{"compound": "Ru (0001), bare", "system": "reaction MoO2Cl2 → MoO2Cl* + Cl* at a full inhibitor layer of acetylacetone (enol) (bound by Hacac → C5H7O2* + ½ H2; 2.5 per nm²), less one molecule per cell,, supercell area of 1.57 nm²", "method": "optB88-vdW//r2SCAN+rVV10", "remark": "not checked against measurements", "reaction energy (from the separated reactants to the adsorbed products) [eV]": -3.04}